Relaxed structures from a DFT study of interstitial Hf at the 30° Shockley partial in Si (Fd-3m)

They can include metastable forms and reference structures, such as a clean host or a free molecule. Learned potentials proposed many of the starting structures, and made any amorphous part.

The defect in the perfect supercell (HfSi576, charge +3, net moment 1 μB), relaxed in r2SCAN:
577
Lattice="20.0042 -18.8602 0 20.0042 18.8602 0 0 0 15.3993" pbc="T T T"
Si 20.002 -16.5 0.001
Si 22.226 -15.718 0.001
Si 15.558 -13.355 0
Si 22.219 -13.361 0
Si 17.78 -12.572 0
Si 24.443 -12.578 0.003
Si 11.114 -10.215 -0.001
Si 17.777 -10.215 0
Si 24.427 -10.221 0.002
Si 13.336 -9.43 0
Si 19.999 -9.429 0
Si 26.646 -9.419 0.028
Si 13.335 -7.073 0
Si 19.997 -7.072 0
Si 26.644 -7.064 0.004
Si 8.893 -6.288 0
Si 15.557 -6.288 0
Si 22.218 -6.283 0.001
Si 28.861 -6.263 0.038
Si 8.891 -3.932 0
Si 15.557 -3.932 0
Si 22.22 -3.927 0
Si 28.876 -3.906 0.004
Si 35.573 -3.909 0.013
Si 4.449 -3.144 0
Si 11.113 -3.149 0
Si 17.779 -3.146 0
Si 24.441 -3.137 0.002
Si 31.096 -3.118 0.034
Si 4.444 -0.788 0
Si 11.112 -0.792 0
Si 17.782 -0.789 0
Si 24.446 -0.781 0
Si 31.115 -0.758 0.004
Si 37.789 -0.777 0.002
Si 0.005 0.003 0.001
Si 6.667 -0.007 0
Si 13.335 -0.011 -0.001
Si 20.003 -0.002 0
Si 26.666 0.007 0.001
Si 33.343 0.01 0.004
Si 6.66 2.349 0.002
Si 13.337 2.346 0.001
Si 20.008 2.354 0
Si 26.671 2.363 0
Si 33.341 2.368 0.001
Si 8.886 3.124 0.002
Si 15.56 3.128 -0.001
Si 22.229 3.143 0
Si 28.893 3.148 0.001
Si 35.565 3.148 0.001
Si 8.872 5.48 0.01
Si 15.577 5.487 0.003
Si 22.233 5.499 0.001
Si 28.896 5.505 0
Si 11.107 6.232 0.004
Si 17.795 6.277 0
Si 24.454 6.288 0
Si 31.118 6.289 0
Si 17.804 8.631 0.003
Si 24.455 8.644 0
Si 20.021 9.434 -0.001
Si 26.676 9.431 0
Si 13.373 11.826 0.042
Si 20.015 11.79 0.002
Si 26.675 11.787 0
Si 15.595 12.589 0
Si 22.237 12.576 0
Si 22.231 14.933 0
Si 17.796 15.725 0.002
Si 11.084 8.574 0.092
Si 13.382 9.346 0.163
Si 18.893 -15.714 1.926
Si 18.889 -13.357 1.925
Si 25.55 -13.366 1.928
Si 14.447 -12.571 1.925
Si 21.112 -12.573 1.926
Si 14.446 -10.214 1.924
Si 21.107 -10.217 1.925
Si 27.762 -10.228 1.937
Si 10.004 -9.43 1.925
Si 16.668 -9.43 1.925
Si 23.327 -9.427 1.93
Si 10.002 -7.073 1.925
Si 16.667 -7.073 1.924
Si 23.325 -7.071 1.926
Si 29.996 -7.065 1.938
Si 12.225 -6.289 1.925
Si 18.889 -6.286 1.925
Si 25.544 -6.278 1.934
Si 32.215 -6.273 1.946
Si 5.558 -3.93 1.925
Si 12.224 -3.932 1.925
Si 18.89 -3.93 1.924
Si 25.551 -3.922 1.927
Si 32.237 -3.911 1.935
Si 7.781 -3.147 1.925
Si 14.447 -3.148 1.924
Si 21.111 -3.142 1.925
Si 27.77 -3.129 1.935
Si 34.458 -3.129 1.934
Si 1.113 -0.783 1.926
Si 7.778 -0.791 1.926
Si 14.448 -0.791 1.925
Si 21.114 -0.786 1.925
Si 27.778 -0.773 1.927
Si 34.455 -0.772 1.929
Si 3.336 -0.001 1.925
Si 10.001 -0.01 1.925
Si 16.669 -0.006 1.924
Si 23.335 0.002 1.926
Si 30 0.011 1.933
Si 36.679 0.007 1.927
Si 9.998 2.346 1.928
Si 3.33 2.356 1.926
Si 16.675 2.352 1.925
Si 23.339 2.359 1.925
Si 30.006 2.368 1.926
Si 36.675 2.364 1.926
Si 5.553 3.137 1.927
Si 12.224 3.121 1.928
Si 18.896 3.138 1.925
Si 25.56 3.146 1.926
Si 32.229 3.149 1.926
Si 12.222 5.478 1.94
Si 18.904 5.494 1.928
Si 25.564 5.503 1.925
Si 32.229 5.506 1.925
Si 14.45 6.239 1.929
Si 7.77 6.276 1.933
Si 21.123 6.286 1.925
Si 27.785 6.288 1.925
Si 21.125 8.642 1.926
Si 27.787 8.645 1.924
Si 16.723 9.444 1.93
Si 23.346 9.432 1.924
Si 16.686 11.798 1.94
Si 23.344 11.788 1.925
Si 18.909 12.583 1.925
Si 25.566 12.574 1.925
Si 18.902 14.939 1.929
Si 21.125 15.721 1.926
Si 29.976 -9.418 1.964
Si 14.534 8.592 2.049
Si 15.558 -13.356 3.85
Si 17.78 -12.572 3.85
Si 11.114 -10.214 3.85
Si 17.777 -10.215 3.849
Si 13.336 -9.43 3.85
Si 13.335 -7.073 3.849
Si 8.892 -6.288 3.85
Si 15.557 -6.288 3.849
Si 8.891 -3.932 3.85
Si 15.557 -3.932 3.849
Si 22.221 -3.927 3.85
Si 4.45 -3.143 3.85
Si 11.114 -3.149 3.85
Si 17.779 -3.146 3.849
Si 17.782 -0.789 3.849
Si 6.668 -0.005 3.85
Si 20.003 -0.002 3.85
Si 20.008 2.355 3.85
Si 22.229 3.143 3.85
Si 22.233 5.5 3.85
Si 24.453 6.288 3.85
Si 31.118 6.289 3.85
Si 24.455 8.644 3.849
Si 26.677 9.431 3.849
Si 26.674 11.787 3.85
Si 22.235 12.577 3.85
Si 20.003 -16.5 3.85
Si 22.225 -15.717 3.85
Si 22.22 -13.361 3.85
Si 24.442 -12.576 3.852
Si 24.437 -10.22 3.852
Si 19.998 -9.429 3.85
Si 26.656 -9.427 3.858
Si 19.997 -7.072 3.85
Si 26.662 -7.071 3.852
Si 22.218 -6.284 3.852
Si 28.881 -6.276 3.859
Si 28.89 -3.92 3.852
Si 35.571 -3.918 3.855
Si 24.442 -3.138 3.852
Si 31.11 -3.134 3.856
Si 4.445 -0.787 3.85
Si 11.112 -0.792 3.85
Si 24.446 -0.782 3.85
Si 31.119 -0.776 3.851
Si 37.789 -0.779 3.851
Si 0.004 0.003 3.85
Si 13.335 -0.011 3.85
Si 26.667 0.007 3.853
Si 33.34 0.008 3.852
Si 13.338 2.345 3.854
Si 6.663 2.352 3.851
Si 26.672 2.363 3.851
Si 33.341 2.365 3.851
Si 8.886 3.133 3.851
Si 15.56 3.127 3.851
Si 28.893 3.148 3.852
Si 35.564 3.148 3.85
Si 8.883 5.489 3.854
Si 15.573 5.484 3.862
Si 28.896 5.505 3.85
Si 11.104 6.275 3.855
Si 17.79 6.281 3.85
Si 11.107 8.63 3.863
Si 17.807 8.638 3.864
Si 13.317 9.443 3.879
Si 20.024 9.434 3.853
Si 13.349 11.798 3.861
Si 20.013 11.79 3.852
Si 15.567 12.586 3.856
Si 22.232 14.933 3.851
Si 17.79 15.725 3.852
Si 18.893 -15.714 5.775
Si 18.889 -13.358 5.774
Si 25.553 -13.365 5.774
Si 14.447 -12.571 5.775
Si 21.111 -12.573 5.775
Si 14.446 -10.214 5.774
Si 21.107 -10.216 5.774
Si 27.774 -10.223 5.774
Si 10.003 -9.43 5.775
Si 16.668 -9.429 5.774
Si 23.328 -9.428 5.774
Si 29.992 -9.427 5.774
Si 10.003 -7.073 5.774
Si 16.666 -7.073 5.774
Si 23.33 -7.072 5.774
Si 30.002 -7.071 5.774
Si 12.225 -6.289 5.774
Si 18.887 -6.286 5.774
Si 25.551 -6.281 5.775
Si 32.219 -6.274 5.775
Si 5.559 -3.93 5.775
Si 12.224 -3.933 5.774
Si 18.89 -3.929 5.774
Si 25.554 -3.925 5.774
Si 32.232 -3.918 5.775
Si 7.781 -3.147 5.774
Si 14.447 -3.15 5.774
Si 21.111 -3.142 5.774
Si 27.775 -3.135 5.775
Si 34.453 -3.133 5.775
Si 1.113 -0.783 5.775
Si 7.778 -0.79 5.774
Si 14.448 -0.793 5.774
Si 21.114 -0.786 5.774
Si 27.781 -0.779 5.775
Si 34.455 -0.776 5.775
Si 3.336 0 5.775
Si 10.001 -0.008 5.774
Si 16.67 -0.009 5.774
Si 23.335 0.003 5.775
Si 30.003 0.005 5.775
Si 36.677 0.007 5.775
Si 9.999 2.348 5.774
Si 16.677 2.348 5.775
Si 3.331 2.356 5.775
Si 23.339 2.359 5.775
Si 30.007 2.363 5.775
Si 36.675 2.363 5.775
Si 5.553 3.139 5.775
Si 12.222 3.131 5.774
Si 18.896 3.138 5.775
Si 25.56 3.147 5.775
Si 32.228 3.148 5.775
Si 12.224 5.488 5.775
Si 18.903 5.495 5.775
Si 25.563 5.503 5.775
Si 32.229 5.505 5.775
Si 7.77 6.281 5.774
Si 14.444 6.277 5.775
Si 21.123 6.286 5.775
Si 27.785 6.289 5.775
Si 14.464 8.634 5.775
Si 21.132 8.642 5.775
Si 27.785 8.646 5.774
Si 16.68 9.437 5.775
Si 23.35 9.433 5.775
Si 16.683 11.793 5.775
Si 23.343 11.789 5.775
Si 18.904 12.581 5.775
Si 25.565 12.574 5.775
Si 18.9 14.937 5.775
Si 21.122 15.721 5.775
Si 20.003 -16.5 7.699
Si 22.225 -15.717 7.699
Si 15.558 -13.356 7.699
Si 22.22 -13.361 7.699
Si 17.78 -12.572 7.699
Si 24.442 -12.576 7.697
Si 11.114 -10.214 7.699
Si 17.777 -10.215 7.699
Si 24.437 -10.219 7.697
Si 13.336 -9.43 7.699
Si 19.999 -9.429 7.699
Si 26.656 -9.428 7.691
Si 13.335 -7.073 7.699
Si 19.998 -7.072 7.699
Si 26.662 -7.071 7.698
Si 8.893 -6.288 7.699
Si 15.557 -6.289 7.7
Si 22.218 -6.284 7.697
Si 28.881 -6.276 7.69
Si 8.891 -3.932 7.699
Si 15.558 -3.932 7.7
Si 22.221 -3.927 7.699
Si 28.889 -3.92 7.697
Si 35.571 -3.918 7.695
Si 4.45 -3.143 7.699
Si 11.113 -3.149 7.699
Si 17.779 -3.146 7.7
Si 24.441 -3.138 7.697
Si 31.11 -3.134 7.694
Si 4.445 -0.787 7.699
Si 11.113 -0.793 7.699
Si 17.782 -0.789 7.7
Si 24.446 -0.782 7.699
Si 31.119 -0.776 7.699
Si 37.789 -0.779 7.698
Si 0.004 0.003 7.699
Si 6.668 -0.005 7.699
Si 13.336 -0.011 7.698
Si 20.003 -0.002 7.699
Si 26.667 0.007 7.697
Si 33.34 0.008 7.697
Si 13.338 2.345 7.695
Si 6.663 2.352 7.698
Si 20.008 2.355 7.699
Si 26.672 2.363 7.699
Si 33.341 2.365 7.699
Si 8.886 3.133 7.698
Si 15.56 3.127 7.698
Si 22.229 3.143 7.7
Si 28.893 3.148 7.698
Si 35.564 3.148 7.699
Si 8.882 5.489 7.695
Si 15.573 5.484 7.687
Si 22.233 5.499 7.699
Si 28.896 5.505 7.699
Si 11.104 6.274 7.694
Si 17.79 6.281 7.699
Si 24.453 6.288 7.7
Si 31.118 6.289 7.699
Si 11.107 8.63 7.686
Si 17.807 8.638 7.686
Si 24.455 8.644 7.701
Si 13.317 9.443 7.671
Si 20.024 9.434 7.697
Si 26.677 9.431 7.7
Si 13.348 11.798 7.688
Si 20.013 11.79 7.697
Si 26.674 11.787 7.699
Si 15.566 12.586 7.694
Si 22.235 12.577 7.7
Si 22.232 14.933 7.699
Si 17.79 15.725 7.698
Si 14.533 8.593 9.503
Si 18.894 -15.714 9.624
Si 18.89 -13.357 9.624
Si 25.55 -13.366 9.621
Si 14.447 -12.571 9.624
Si 21.112 -12.573 9.623
Si 14.446 -10.214 9.624
Si 21.107 -10.217 9.624
Si 27.762 -10.228 9.611
Si 10.004 -9.43 9.624
Si 16.668 -9.429 9.624
Si 23.327 -9.427 9.619
Si 29.975 -9.418 9.584
Si 10.002 -7.073 9.624
Si 16.667 -7.073 9.624
Si 23.325 -7.071 9.623
Si 29.996 -7.065 9.611
Si 12.225 -6.289 9.624
Si 18.889 -6.286 9.624
Si 25.544 -6.278 9.615
Si 32.215 -6.274 9.603
Si 5.558 -3.93 9.624
Si 12.224 -3.932 9.624
Si 18.89 -3.93 9.624
Si 25.551 -3.922 9.622
Si 32.237 -3.911 9.615
Si 7.781 -3.147 9.624
Si 14.447 -3.148 9.624
Si 21.111 -3.142 9.623
Si 27.77 -3.13 9.615
Si 34.458 -3.13 9.616
Si 1.113 -0.783 9.623
Si 7.778 -0.791 9.623
Si 14.448 -0.791 9.624
Si 21.114 -0.786 9.624
Si 27.778 -0.774 9.623
Si 34.455 -0.772 9.621
Si 3.336 -0.001 9.624
Si 10.001 -0.01 9.624
Si 16.669 -0.006 9.625
Si 23.335 0.002 9.624
Si 30 0.011 9.617
Si 36.679 0.007 9.623
Si 9.998 2.346 9.621
Si 3.33 2.356 9.623
Si 16.675 2.351 9.624
Si 23.339 2.359 9.624
Si 30.006 2.368 9.623
Si 36.675 2.364 9.624
Si 5.553 3.137 9.623
Si 12.224 3.121 9.621
Si 18.896 3.138 9.624
Si 25.56 3.146 9.624
Si 32.229 3.149 9.623
Si 12.222 5.478 9.609
Si 18.904 5.494 9.622
Si 25.564 5.503 9.624
Si 32.229 5.506 9.624
Si 14.45 6.24 9.621
Si 7.769 6.276 9.616
Si 21.123 6.286 9.624
Si 27.785 6.288 9.624
Si 21.125 8.642 9.624
Si 27.787 8.645 9.625
Si 16.723 9.444 9.62
Si 23.346 9.432 9.625
Si 16.686 11.798 9.609
Si 23.344 11.788 9.624
Si 18.909 12.583 9.624
Si 25.566 12.574 9.624
Si 18.902 14.939 9.621
Si 21.125 15.721 9.624
Si 13.378 9.347 11.387
Si 20.002 -16.5 11.549
Si 22.226 -15.718 11.549
Si 15.558 -13.355 11.549
Si 22.219 -13.361 11.549
Si 17.78 -12.572 11.549
Si 24.443 -12.578 11.546
Si 11.114 -10.215 11.549
Si 17.778 -10.215 11.549
Si 24.427 -10.221 11.547
Si 13.336 -9.43 11.549
Si 19.999 -9.429 11.549
Si 26.646 -9.419 11.52
Si 13.335 -7.073 11.549
Si 19.997 -7.072 11.549
Si 26.643 -7.064 11.545
Si 8.892 -6.288 11.549
Si 15.557 -6.288 11.549
Si 22.218 -6.283 11.548
Si 28.861 -6.264 11.511
Si 8.891 -3.932 11.549
Si 15.557 -3.932 11.549
Si 22.22 -3.927 11.549
Si 28.876 -3.906 11.546
Si 35.573 -3.908 11.537
Si 4.449 -3.144 11.549
Si 11.114 -3.149 11.549
Si 17.779 -3.146 11.549
Si 24.441 -3.137 11.547
Si 31.095 -3.118 11.516
Si 4.444 -0.788 11.549
Si 11.112 -0.792 11.549
Si 17.782 -0.789 11.549
Si 24.445 -0.781 11.549
Si 31.115 -0.758 11.545
Si 37.789 -0.777 11.547
Si 0.005 0.003 11.549
Si 6.667 -0.008 11.549
Si 13.335 -0.011 11.549
Si 20.003 -0.002 11.549
Si 26.666 0.007 11.548
Si 33.343 0.01 11.545
Si 6.66 2.349 11.547
Si 13.337 2.346 11.547
Si 20.008 2.354 11.549
Si 26.671 2.363 11.549
Si 33.341 2.368 11.549
Si 8.885 3.123 11.547
Si 22.229 3.143 11.549
Si 28.893 3.148 11.549
Si 35.565 3.148 11.549
Si 8.872 5.479 11.539
Si 15.577 5.487 11.546
Si 22.233 5.499 11.549
Si 28.896 5.505 11.549
Si 11.106 6.23 11.544
Si 17.795 6.277 11.55
Si 24.454 6.288 11.549
Si 31.118 6.289 11.549
Si 11.082 8.572 11.456
Si 17.803 8.631 11.547
Si 24.455 8.644 11.549
Si 26.677 9.431 11.549
Si 13.374 11.827 11.507
Si 20.015 11.79 11.548
Si 26.675 11.787 11.549
Si 22.237 12.576 11.549
Si 22.231 14.933 11.549
Si 17.797 15.725 11.548
Si 15.56 3.128 11.55
Si 20.02 9.434 11.551
Si 15.596 12.589 11.55
Si 18.896 -15.712 13.474
Si 18.89 -13.356 13.474
Si 25.541 -13.37 13.474
Si 14.447 -12.572 13.474
Si 21.113 -12.572 13.474
Si 27.668 -10.257 13.474
Si 14.446 -10.214 13.474
Si 21.107 -10.216 13.474
Si 29.874 -9.476 13.472
Si 10.003 -9.43 13.474
Si 16.668 -9.43 13.474
Si 23.328 -9.426 13.474
Si 10.003 -7.073 13.474
Si 16.667 -7.073 13.474
Si 23.325 -7.07 13.474
Si 29.918 -6.985 13.475
Si 12.225 -6.289 13.474
Si 18.888 -6.286 13.474
Si 25.544 -6.276 13.474
Si 32.178 -6.101 13.473
Si 5.559 -3.93 13.474
Si 12.224 -3.932 13.474
Si 18.889 -3.93 13.474
Si 25.548 -3.92 13.474
Si 32.236 -3.765 13.474
Si 7.781 -3.147 13.474
Si 14.447 -3.149 13.474
Si 21.111 -3.142 13.474
Si 27.768 -3.131 13.474
Si 34.497 -3.113 13.475
Si 1.113 -0.783 13.474
Si 7.778 -0.79 13.474
Si 14.448 -0.792 13.474
Si 21.114 -0.786 13.474
Si 27.777 -0.774 13.474
Si 34.461 -0.754 13.474
Si 3.336 -0.002 13.474
Si 10.002 -0.01 13.474
Si 16.67 -0.008 13.474
Si 23.335 0.002 13.474
Si 30 0.009 13.475
Si 36.687 0.013 13.475
Si 9.998 2.347 13.474
Si 16.676 2.349 13.474
Si 3.328 2.355 13.474
Si 23.339 2.359 13.474
Si 30.005 2.367 13.474
Si 36.677 2.369 13.474
Si 5.553 3.133 13.474
Si 12.224 3.121 13.474
Si 18.897 3.136 13.474
Si 25.56 3.147 13.474
Si 32.229 3.148 13.475
Si 12.225 5.479 13.474
Si 18.906 5.493 13.474
Si 25.563 5.503 13.474
Si 32.229 5.505 13.474
Si 7.772 6.247 13.474
Si 14.448 6.257 13.474
Si 21.125 6.285 13.474
Si 27.785 6.289 13.474
Si 14.507 8.613 13.476
Si 21.128 8.642 13.474
Si 27.786 8.645 13.474
Si 16.706 9.443 13.475
Si 23.348 9.432 13.474
Hf 12.232 10.223 13.475
Si 16.692 11.796 13.475
Si 23.344 11.788 13.474
Si 18.915 12.583 13.475
Si 25.566 12.574 13.474
Si 18.901 14.938 13.475
Si 21.124 15.721 13.474
